TaWCSi [R3m] by PET-OMat-S (machine-learned potential) => volume 13.6 A^3/atom
titanium tantalum carbide TiTaC$_{2}$ [Pmm2] by PBE => volume 11.2 A^3/atom
lithium gold tantalum bromide LiAuTaBr$_{6}$ [R3] by LDA => D(E) averaged from about 0.2 eV below to about 0.2 eV above E$_{F}$ 0.621 states/eV per atom
manganese sulfide MnS [P6$_{3}$/mmc], at a pressure of 2 GPa by PBE (remark: doubtful) => avg. Fermi velocity v$_{F}$ 3.510 10⁵ m/s
Be2Cd2Se3Te [Pmm2] by PBE => G$_{Hill}$ 24.88 GPa, isotropic Young's modulus in the Voigt–Reuss–Hill (VRH) scheme 64.66 GPa, Poisson's ratio (Voigt–Reuss–Hill average) 0.299, polycrystalline longitudinal sound velocity 4.102 km s⁻¹, v$_{t}$ (polycrystal) 2.194 km s⁻¹
GeSiAs$_{2}$O [Cc] by SevenNet-l3i5 (machine-learned potential) => lowest zone-centre optic mode frequency (negative when imaginary) 52.83 cm-1
ordered Ga$_{0.5}$Al$_{0.5}$N [R3m] by PBE0@PBE => theoretical min. direct gap 4.442 eV
tantalum vanadium oxide TaVO$_{5}$ [P2$_{1}$/m], (001) plane strained biaxially by +3.6%, remaining dimensions unchanged by PBE+D3(BJ) (remark: doubtful) => electron effective mass 2.00 mₑ
PbSi5Ge6 [P3m1], +1.5% uniaxial strain along [0001] by AM05 => D(E) averaged from about 0.4 eV below to about 0.4 eV above E$_{F}$ 0.133 states/eV per atom
Ag$_{5}$PS$_{4}$Cl$_{2}$ [Amm2], under biaxial strain of -0.8% in the (010) plane by LDA => electron effective mass 0.23 mₑ
ordered Mg$_{0.25}$Cd$_{0.375}$Zn$_{0.375}$O [P3m1], (11$\bar{2}$0) plane strained biaxially by +2.4%, remaining dimensions unchanged by PBEsol (remark: doubtful: the gap is so narrow that the bands may be inverted) => electron effective mass 0.11 mₑ
pyrochlore Bi$_{2}$Ru$_{2}$O$_{7}$, (110) plane strained biaxially by -1.5%, remaining dimensions unchanged by LDA => strain energy 8.800 meV per atom, mean in-plane normal stress in the tension-positive convention -7.882 GPa